Computed values

Crystal	Space group	Case	Method	Remark	Result
Hf2TaSSe5	No. 8	-	r²SCAN+D3(BJ)	-	density of states within about 0.2 eV of the Fermi level 0.324 states/eV per atom
CuRuTi6	No. 139	-	LDA	doubtful: the average over energy may be far from the value at the Fermi level itself, and can even change the other way	density of states within about 0.2 eV of the Fermi level 1.015 states/eV per atom
Ag5Si	Amm2	+1% uniaxial strain along [100]	PBEsol	-	density of states within about 0.2 eV of the Fermi level 0.318 states/eV per atom; energy relative to the unstrained cell 0.419 meV/atom; uniaxial stress, positive in tension 0.843 GPa
TiCo2NiSi5	P3m1	+1.6% uniaxial strain along [11-20]	M11-L	-	density of states within about 0.2 eV of the Fermi level 0.380 states/eV per atom
PtCoRhTa	No. 47	under uniaxial strain of -0.5% in the [001] direction	PBEsol+SOC	-	density of states within about 0.2 eV of the Fermi level 0.539 states/eV per atom; largest spin moment on one atom 0.658 μB; largest orbital moment on one atom, in size 0.018 μB
GaRu2LuC	No. 63	-	r²SCAN	-	density of states within about 0.2 eV of the Fermi level 0.428 states/eV per atom
Ag2PdSe	No. 63	(001) biaxial strain, ε = -0.75%	PBEsol	-	density of states within about 0.2 eV of the Fermi level 0.144 states/eV per atom; energy relative to the unstrained cell 0.812 meV/atom; mean in-plane stress, positive in tension -0.994 GPa
SrLaSn4	P2/m	-	WC	doubtful	density of states within about 0.2 eV of the Fermi level 0.486 states/eV per atom
SnCoCuAg	No. 47	+3% [010]/[100] shear strain	HSE06	-	density of states within about 0.2 eV of the Fermi level 0.352 states/eV per atom; mean Fermi velocity 5.969 10⁵ m/s; energy relative to the unstrained cell 3.983 meV/atom; shear stress 2.873 GPa
AlInV4C2	No. 187	pressurized to 9 GPa	SCAN	-	density of states within about 0.2 eV of the Fermi level 0.581 states/eV per atom
Mn2CeBaO6	No. 123	-	HSE06	-	density of states within about 0.2 eV of the Fermi level 0.347 states/eV per atom; spin polarisation near the Fermi level 100 %; largest spin moment on one atom 3.218 μB
TiCo2Mo	No. 139	pressurized to 2.5 GPa	WC	-	density of states within about 0.2 eV of the Fermi level 1.133 states/eV per atom; mean Fermi velocity 3.301 10⁵ m/s
MnCo4Pt	P2/m	+4.5% uniaxial strain along [100]	r²SCAN	-	density of states within about 0.2 eV of the Fermi level 0.693 states/eV per atom; spin polarisation near the Fermi level -55.00 %; largest spin moment on one atom 3.586 μB
Mg3Zr4Al	P4/mmm	-	MS-B86bl	-	density of states within about 0.2 eV of the Fermi level 0.704 states/eV per atom
PtWS2Se2	No. 8	-	rev-vdW-DF2	-	density of states within about 0.2 eV of the Fermi level 0.558 states/eV per atom
CuMo2Nb3	No. 123	-	HSE06	-	density of states within about 0.2 eV of the Fermi level 0.666 states/eV per atom